Computed values

| Compound | Symmetry | Case | Functional | Remark | Result |
|---|---|---|---|---|---|
| ordered Ga1.5Al0.5O3 | Cm | N replacing O (site 2 of 6), 1-in-18 replacement | DFT-PBE | - | M_tot per cell 1 μ_B; max. atomic spin moment ms 0.556 μ_B |
| ScTaFe (110) surface | Fmmm | film 6.8 angstroms in thickness | DFT-PBE | doubtful: it includes the strain energy of another functional's geometry | surface energy per unit area 2.15 J/m^2 |